1. AgRb3Br4 (space group Pm-3m, no. 221): DFT-PBEsol shear modulus (Hill average) 7.72 GPa, Young's modulus (Hill average) 20.28 GPa, highest zone-centre vibration of the computed cell 124.7 cm⁻¹, Poisson's ratio (Hill average) 0.313, longitudinal speed of sound in a polycrystal 2.658 km/s, transverse speed of sound in a polycrystal 1.386 km/s
2. InSc3C (space group Pm-3m, no. 221), lattice parameters set to Ti3InC values: DFT (LDA) shear modulus (Hill average) 139.7 GPa, Young's modulus (Hill average) 349.5 GPa, elastic constant C11 461.3 GPa, elastic constant C12 120.0 GPa, elastic constant C44 122.2 GPa, Poisson's ratio (Hill average) 0.251